[HISS] ScZr5Zn4 [P4/mmm]: calculated band gap = 0.00 eV